Simulation summary

Q: What does r2SCAN+U give for a (11-23)-oriented ordered W0.5Mo0.5O3 surface (R3) (remark: may be polar)?
A: The E_surf is 1.05 J m-2.

Task: estimate the DFT-r2SCAN result for a (110)-oriented Al2Mo7Re4Ru surface (P4/mmm).
Answer: E_surf 2.84 J m-2

Q: What does DFT-PBEsol give for the (01-12) surface of Pt4PbGe6P6 (R-3)?
A: The E_surf is 1.30 J m-2.

Q: What does r2SCAN+rVV10 give for a (0001)-oriented Ca2GeSe3 surface (P-3m1)?
A: The E_surf is 0.37 J m-2.

Task: estimate the DFT-r2SCAN result for the (131) surface of Zr3W2N8 (Cmce).
Answer: E_surf 1.33 J m-2

Q: What does DFT-r2SCAN give for a (101)-oriented BiO2Sc2 surface (I4/mmm)?
A: The E_surf is 0.82 J m-2.

Q: What does DFT-r2SCAN give for a (100)-oriented MnPt2Sc surface (P4/mmm)?
A: The E_surf is 1.71 J m-2.

Q: What does r2SCAN+rVV10 give for a (10-15)-oriented ordered W0.5Mo0.5Se2 surface (P-6m2) (remark: may be polar)?
A: The E_surf is 1.34 J m-2.